Calculated properties

r2SCAN on r2SCAN+rVV10 geometries run on clean monoclinic HfO2(001) surface, C atom (bonded to 3 H and In; one of 2 alike) of intact adsorbed InMe3, coverage 0.95 per nm² (remark: the surface is metastable, as it has a lower form) finished: Bader charge on C in the ground state = -0.40 e, Bader charge of C with the core hole (hole charge included) = -1.22 e, Bader electrons gained by the adsorbate upon core-hole creation (overestimates the charge transfer) = 0.13
RPBE on r2SCAN geometries run on MoP (space group P-6m2), Rh interstitial migration (remark: not checked against measurements) finished: activation energy for migration in the [001] direction = 1.77 eV, 3D migration barrier = 2.18 eV, transition-state solution energy of Rh, highest saddle, vs. elemental bulk Rh = 6.17 eV
r2SCAN run on Si DB (SiO2≡Si•) near the SiO2/strained Si0.75Ge0.25(110) interface (Si0.75Ge0.25 lattice-matched to Si), 1.4 Å into the amorphous SiO2 from interface 1, total charge 0, reaction: Si• + H2 → Si-H + H (remark: one path at one site in one model; the same calculation in HSE06 missed its lab check) finished: reaction energy from isolated reactants to isolated products = 0.85 eV
r2SCAN on HSE06 geometries run on α-quartz O2Si (space group P3221), complex of C replacing Si and a K interstitial (C(Si)–K(i)), charge 0, spin 1/2, about C1 symmetry, nucleus: O with 1 C at 1.37 Å, 1 Si at 1.64 Å and 1 K at 2.48 Å, 1.37 Å from the atom with the most spin (remark: in a test radical the isotropic part was over 25% off the all-electron value) finished: ¹⁷O A_iso = -20.2 MHz, ¹⁷O anisotropic hfi parameter (A∥ − a)/2 = -16.6 MHz
r2SCAN run on AlAs (F-43m) with a substitutional tellurium concentration of 1.4×10²¹ cm⁻³ (6.25% of the arsenic sublattice), periodic array of neutral dopants, at the undoped r2SCAN lattice, no spin-orbit coupling (remark: not checked against measurements) finished: doping-induced energy shift of the bottom level of the split CB edge manifold = -0.287 eV, spectral weight of the lowest level of the split conduction band edge = 33 %, doping-induced shift of the second-lowest level of the split conduction band edge = 0.013 eV, spectral weight of the second-lowest CBM-derived level = 67 %
PBEsol ΔSCF on r2SCAN+rVV10 geometries run on pristine W(110), I atom (bonded to Si, and to W of the surface; one of 2 alike) of intact adsorbed SiH2I2, coverage 0.88 per nm² (remark: its lab check passed, but had no case like this; at best metastable, as a reacted form is lower) finished: binding energy of the I 3d5/2 photoemission line (zero at the Fermi level, calibrated using one measured line) = 619.64 eV
ωB97M-V/SMD//B3LYP-D4 run on second transition state in the aqueous cleavage of the Zn-O bond of Zn(OH)(H2O)2-OIn(OH)2(H2O) (a cluster model of an oxide of In, Ga, Zn or Sn, such as IGZO or ITO) by HF, 3 further explicit waters, etchant at 1 mol/L, a path on which the metal first binds the new group; at this point: Zn-O forms and Zn-O breaks finished: Zn-O Wiberg bond order (bond to the leaving group) = 0.04, intrinsic atomic orbital (IAO) charge on the Zn center = 1.57 e, net atomic charge of the leaving O from IAO population analysis = -0.96 e, Wiberg bond index of the forming Zn–O bond = 0.12
HISS run on N_O near the a-Al2O3/a-InGaZnO4 interface, 6.6 Å into the amorphous InGaZnO4 from interface 2 (remark: one site in one model; a metastable level in HSE06; includes a wider rearrangement of the stack; the same calculation in HSE06 missed its lab check) finished: 0/-1 CTL referenced to the VBM of amorphous InGaZnO4 = 1.31 eV